First-principles data

r2SCAN predicts that Ga-substituted 3C-SiC (F-43m, 1.56% of the C sublattice, dopant concentration 7.6×10²⁰ cm⁻³) (periodic array of neutral dopants, at the undoped r2SCAN lattice) (remark: not checked against measurements) has a mean linear eigenstrain of the cell of 0.425 %, a fractional lattice constant change divided by dopant number density of 5.63 Å3 and a calculated strain-only band gap change ΔE$_{g}$ on doping of 0.008 eV. PBEsol predicts that the band of the antisymmetric Si-N stretch of NH bonded to two Si (one mode per cell) at the reacting site after the step N-H* + SiMe3Cl → N-SiMe3* + HCl on β-Si$_{3}$N$_{4}$(0001) with surface densities of 6.0 nm⁻² for NH$_{2}$ and 6.0 nm⁻² for NH (1.5 nm² cell) (remark: not checked against measurements; the product may have lower forms; rough, from few k-points) has an integrated IR absorption intensity per cell, summed over both in-plane polarisations of 140 km/mol. r²SCAN (VASP) gives interstitial Li at the (5,3) triple Shockley stacking fault on the (0001) plane of hexagonal SiC in P6$_{3}$mc, #186 (4H polytype, Zhdanov numbers counted towards the Si face, charge +1) a Li Bader charge (most energetically favorable site at or next to the fault plane) of 0.8 e, a d$_{min}$(Li–C) at the lowest-energy site in or beside the fault of 1.887 angstrom, a Q$_{Bader}$(Li), far from the fault of 0.8 e and a shortest nearest-neighbour distance d(Li–C) at a site remote from the fault of 1.889 angstrom. r2SCAN gives the V$_\text{Si}$-C$_\text{Si}$ complex in alpha-quartz SiO$_{2}$ (charge 0, C1 symmetry, local vibrational mode: the 3rd highest of 5, in a phonon gap) (remark: may depend on the cell's size and k-points) a proportion of the vibrational mode's kinetic energy localised on the oxygen of the defect of 0.05, a fractional contribution of a nearby silicon atom to the kinetic energy of the mode (greater of 2 such contributions) of 0.03, a mode kinetic energy fraction on the smaller contributor of 2 nearby Si atoms of 0.02 and an angle of the mode eigenvector to the crystallographic c axis at the defect's carbon atom of 38 deg. r2SCAN gives w-Al$_{0.83}$Sc$_{0.17}$N:Lu with Lu at 2.08% of cation sites (stress-free, one quasi-random Al39Sc8LuN48 cell) (remark: the same calculation in r2SCAN+rVV10 missed its lab check) a squared thickness-mode coupling factor k_t² of 11.5 %. a collision-limit estimate on ωB97M-V//PBE0-D3(BJ) predicts that the gas-phase reaction [Hf(OiPr)4]2 → 2 Hf(OiPr)4 (remark: not checked against measurements) has an upper-bound log10 k(p→∞) at 200 °C, with k in s⁻¹ of 5.9, an upper-bound log10 k(p→∞) at 300 °C, with k in s⁻¹ of 9.2 and an upper-bound log10 k(p→∞) at 400 °C, with k in s⁻¹ of 11.5. optB88-vdW//rev-vdW-DF2 gives H$_{2}$O$_{2}$ adsorbed on the Cu (111) facet (remark: the same calculation in rev-vdW-DF2 missed its lab check) a chemisorption or physisorption energy (negative if bound) of -0.42 eV and a formation energy relative to H$_{2}$O(g) and H$_{2}$(g) of 2.98 eV. rev-vdW-DF2 predicts that *Si$_{2}$Cl$_{6}$ → *SiCl$_{2}$SiCl$_{3}$ + *Cl on t-MoSi$_{2}$(112) (tetragonal phase, Si-terminated) (remark: not checked against measurements) has a reaction energy relative to isolated adsorbed species, without coadsorbate interactions of -1.52 eV. PBEsol ΔSCF on r²SCAN+rVV10 geometries predicts that a C atom (bonded to 2 H, C and Ga, and to Mo of the surface; one of 2 alike) of intact adsorbed GaEt3 on adsorbate-free Mo (110) facet (coverage 0.89 per nm²) (remark: its lab check passed, but had no case like this; at best metastable, as a reacted form is lower) has a C 1s core-level binding energy (CLBE, Fermi-level reference, aligned to one measured peak) of 283.84 eV. r²SCAN + T-matrix and Boltzmann transport predicts that a substitutional vanadium atom in cubic C in Fd-3m, #227 (charge -1, 2 unpaired electrons, no free-carrier scattering, 1e20 defects/cm³) (remark: this method missed its lab check on dopants that give free carriers; leaves out scattering by the defect's spin or reorientation) has a 200 K lattice thermal conductivity of 930 W/m-K, a 400 K lattice thermal conductivity of 471 W/m-K and a 600 K lattice thermal conductivity of 406 W/m-K. r²SCAN-D4//ωB97X-D3(BJ) gives the gas-phase dissociative electron attachment e⁻ + ZnCl2(NMe3) → ZnCl2⁻ + NMe3 (remark: not checked against measurements) a 0 K thermochemical threshold energy of -0.11 eV. r²SCAN+rVV10 predicts that tetragonal (P42/nmc) ZrO2 with Mg on 3.12% of the cation sites and Ta on 6.25% of the cation sites (stress-free, one quasi-random Zr29Ta2MgO64 cell) has a cell volume divided by the number of cation sites of 33.43 Å3. r²SCAN+rVV10//rev-vdW-DF2 gives the reaction Al(CH3CH(CH2)CH3)3F* → Al(CH3CH(CH2)CH3)2F* + CH3CH(CH2)CH3* on Al-terminated γ-TiAl(110) (remark: the same calculation in rev-vdW-DF2 missed its lab check; the slab's lower magnetic state isn't used) a forward activation barrier from the adsorbed reactant of 0.89 eV. ωB97M-V//ωB97X-D3(BJ) gives removal of one neutral fluorine atom from InF(OH)⁺ in vacuum to leave In(OH)⁺ (remark: not checked against measurements) a fragmentation energy at 0 K of 3.63 eV. ωB97M-V//r²SCAN+rVV10 predicts that the ligand transfer F* + AlCl(CH3)2 → CH3* + AlFCl(CH3), which hands CH3 to a top Zr atom (originally bonded to 6 F; already with 2 CH3 in place of as many F) on β-ZrF4(100) (1.54 nm² cell) (remark: r2SCAN+rVV10 missed its lab check on barriers; a higher saddle may lie on the way; a lower path may exist; the barrier may be largely the molecule's release from another site; the ligand ends on another atom; the saddle may be that of another motion; this method's largest rise lies between other states) has an overall energy barrier, desorption included (largest energy rise from any state to any later state) of 2.89 eV. ωB97M-V/C-PCM//B3LYP-D4 predicts that Si–O bond cleavage in SiF$_{3}$-OSi(OH)$_{3}$ (a cluster model of SiO$_{2}$) by aqueous F⁻ in the presence of NH$_{4}$⁺ (3 further explicit waters, etchant at 1 mol/L, its parts already together, associative path) (remark: this method missed its lab check; in ωB97M-V/SMD it lies below a neighboring minimum, so is no barrier from that side) has a relative free energy of TS3 (2 H transfers, 25 °C, isolated reactants = 0) of 4.0 kJ mol⁻¹ and a relative Gibbs energy of TS4 (hydrogen transfer, 25 °C, separated reactants taken as zero) of 0.4 kJ mol⁻¹.